Simulation summary

A slab cut parallel to the (101) plane of YAuBi2 (~8 Å thick ({112} of the parent tetragonal lattice), outermost Bi replaced by Sb) was studied in BEEF-vdW, where its density of states within about 0.2 eV of the Fermi energy equals 0.475 states/eV per atom. Ag3BiSe4 (I-42m) was studied in HSE, where its density of states within about 0.4 eV of the Fermi energy equals 0.169 states/eV per atom. SrTiF6 (#225) was studied in GGA-PBEsol, where its Poisson's ratio (Hill) equals 0.332. A slab cut parallel to the (001) plane of Ta3Mo (~11 Å thick ({332} of the parent cubic lattice), outermost Ta replaced by Nb) was studied in LDA, where its density of states within about 0.2 eV of the Fermi energy equals 0.895 states/eV per atom. Within SevenNet-l3i5 (machine-learned potential), ordered HfTa0.5Nb0.5O4 (#35) (remark: without LO-TO splitting) is found to have an ω_max(Γ) of 663 cm^-1. Within rMS-RPBEl, RhSb3Se8 (#166) is found to have a density of states within about 0.4 eV of the Fermi energy of 0.383 states/eV per atom. The (101) surface of NiFe (#141) (12.5 Å thick film) was studied in BEEF-vdW (remark: doubtful: it includes the strain energy of another functional's geometry), where its surface energy γ equals 2.4 J m⁻². A neutral antimony antisite on the silver site in V3Ag2SbS6 (#189) (cell size N_atoms = 36) was studied in PBEsol+DMFT, where its largest local d moment surviving at long times in the paramagnet equals 0.218 μB and its instantaneous d-shell moment (maximum over sites) equals 1.817 μB. A zirconium substitutional on niobium (site 1 of 2) in Nb3S4 (#164) (site fraction 1/12) was studied in r2SCAN+D3(BJ), where its ΔE_sub equals -1.4 eV. Within GGA-PBEsol, a neutral silicon antisite on the nickel site in CoNiCuSi (#216) (cell size N_atoms = 32) is found to have a density of states within about 0.4 eV of the Fermi energy of 0.641 states/eV per atom, a spin polarization near the Fermi level of -3.80 %, a total spin moment m_s of the cell of 1.847 μB and a largest atomic spin magnetic moment of 0.274 μB. An oxygen substitutional on nitrogen (site 6 of 7) in Hf5ZrVN7 (#160) (O doping level: 14.3%) was studied in GGA-PBEsol (remark: not the ground state; doubtful), where its density of states within about 0.4 eV of the Fermi energy equals 0.422 states/eV per atom. Within r²SCAN, the (010) surface of Ba2CN2Br2 (C2/m) (9.2 Å film) is found to have a surface energy γ of 0.4 J m⁻². A selenium substitutional on carbon (site 1 of 2) in ε-W2C (site fraction 1/9) was studied in GGA-PBEsol, where its density of states within about 0.4 eV of the Fermi energy equals 0.538 states/eV per atom. Within GGA-PBEsol, the (100) surface of Ba2SrB2O6 (C2/m) (8.5 Å film) is found to have a surface energy γ of 0.8 J m⁻². Within GGA-PBEsol, Y2IrNiZn (#44) is found to have a volume of 19 Å^3/atom. A germanium substitutional on nitrogen (4-fold site) in LaTaN2O (#42) (site fraction 1/12) was studied in r²SCAN, where its ΔE_sub equals 5.6 eV. The (110) surface of ZrCu2In (#225) (4.5 Å thick film) was studied in r²SCAN, where its average nearest-neighbour interatomic distance equals 2.734 Å, its height difference between the highest and lowest nuclei in the film equals 2.758 Å and its minimum interatomic distance equals 2.672 Å. The (100) surface of WSi2C3 (Imm2) (6.1 Å film) was studied in optB88-vdW, where its density of states within about 0.2 eV of the Fermi energy equals 0.460 states/eV per atom. Within LDA, the (10-11) surface of CeAl2Ge2 (#164) (9.7 Å thick film) is found to have a WF of 3.9 eV. Within BEEF-vdW, a nitrogen substitutional on oxygen (next to 3 Hf) in PbHfO3 (#2) (site fraction 1/18) (remark: doubtful: it includes the strain energy of another functional's geometry) is found to have a ΔE_sub of 5.3 eV. IrB2 (Pmmn) was studied in TM, where its ΔE_f equals -0.1 eV atom⁻¹. A slab cut parallel to the (101) plane of TaRu3Ge2 (thickness ≈ 11 Å, indices referred to the ordered cell, Pd substituted for the outermost Ru) was studied in HSE, where its WF equals 4.8 eV. Within r2SCAN+SOC, a phosphorus substitutional on sulfur (site 1 of 2) in ordered ScSe0.25S0.75 (#65) (site fraction 1/12) (remark: doubtful: it includes the strain energy of another functional's geometry) is found to have a ΔE_sub of 0.4 eV. The (100) surface of TiCo2Al (Imm2) (9.2 Å film) was studied in GGA-PBEsol (remark: doubtful: a missing or small moment may come from starting with too little spin, or none), where its density of states within about 0.2 eV of the Fermi energy equals 0.986 states/eV per atom.